| crystal | system | theory | remark | result |
|---|---|---|---|---|
| bare β-Ga2O3(010) | etch step *GaF + HF(g) → *GaF-F + H (on 1 O), where F is shared with Ga (HF splitting its H-F bond; once the site has reacted with 1 HF), 1.37 nm² cell | r²SCAN+rVV10 | the molecule first splits at other atoms; the saddle covers only a later part of the step; the surface is metastable, as it has a lower form; charges from the smooth valence density | combined Bader charge at the saddle point of the atoms originally in the gas phase -0.06 e |
| bare siloxane-reconstructed α-quartz SiO2(0001) | etch step (*O)3SiF + HF(g) → (*O)2SiF2 + *OH (HF breaking the Si-O back bond; once the site has reacted with 1 HF), cell area 1.44 nm² | r²SCAN+rVV10 | charges from the smooth valence density | combined Bader charge at the saddle point of the atoms originally in the gas phase -0.09 e; sum of the Bader charges of the atoms from the gas phase (products adsorbed) -0.17 e |
| clean GaP(110) | etch step *GaCl + Cl2(g) → *GaCl-Cl + Cl (on 1 P), where Cl is shared with Ga (Cl2 splitting its Cl-Cl bond; once the site has reacted with 1 Cl2), cell area 1.25 nm² | r²SCAN+rVV10 | charges from the smooth valence density | sum of the Bader charges of the atoms from the gas phase (products adsorbed) -1.14 e |
| bare diamond(100) with symmetric dimers (2×1) | etch step CHF3(g) → CF2 (near the surface, with no covalent bond to it) + F (on 1 C) + H (on 1 C) (CHF3 breaking its C-F bond), cell area 1.01 nm² | r²SCAN+rVV10 | other bonds change too; r2SCAN+rVV10's magnetism here may be an artefact; charges from the smooth valence density | combined Bader charge at the saddle point of the atoms originally in the gas phase 0.01 e |